Simulation summary

Compound & Symmetry & Case & Method & Result \\
\hline
Fr$_{4}$AgBr$_{3}$ & Cmmm & - & r2SCAN & heat of formation -1.47 eV/atom \\
Rb$_{2}$LiIrBr$_{6}$ & P$\bar{3}$m1 & lattice fixed to that of Cs$_{2}$LiIrBr$_{6}$ & DD-PBE0 & theoretical lowest direct band-gap energy E$_{dir}$ 4.499 eV \\